Simulation summary

compound, symmetry, system, functional, remark, result
Co-Cu-Ag compound Co6CuAg, "Pmm2, no. 25", -, HSE12, -, computed electronic band gap 0.00 eV
Nb-Mo-Co compound NbMoCo4, "P-3m1, no. 164", "(10-10) surface, 12.1 Å film", SevenNet-0 (machine-learned potential), -, surface energy σ 2.22 J m⁻²
Sc12GaAl3, P4/mmm, "neutral Al vacancy (site 2 of 2), 32-atom cell", HSE, -, DOS within ~0.4 eV of E_F 1.159 states/eV per atom
La-Cu-Zn-Ga compound LaCuZnGa2, "I-4m2, no. 119", "(100) surface, 8.5 Å film", HSE, doubtful: it includes the strain energy of another functional's geometry, surface energy σ 1.32 J m⁻²
Sc2InAl3N6 (scandium indium aluminum nitride), "P-3m1, no. 164", "neutral In antisite on the Sc site, 48-atom cell, from the pure elements", DFT-LDA, doubtful: it includes the strain energy of another functional's geometry, formation energy E_f 4.86 eV
Sr3Pt, P312, -, AM05, -, DOS within ~0.4 eV of E_F 0.613 states/eV per atom
Sc-Pd-Ga compound Sc3PdGa2, -, "film, in (101) orientation,, about 9 Å thick ({310} on the underlying cubic axes), with Pb for the outermost Ga", r²SCAN, -, DOS within ~0.2 eV of E_F 0.669 states/eV per atom
Co-Ni-Cu compound Co3NiCu4, "Amm2, no. 38", "neutral Co-site vacancy (next to 4 Co, 6 Cu and 2 Ni), 32-atom cell", r²SCAN, -, DOS within ~0.4 eV of E_F 0.692 states/eV per atom; DOS spin polarization near E_F -59.95 %; total magnetic moment per cell 23.2 μ_B; largest single-site spin moment (m_max) 2.006 μ_B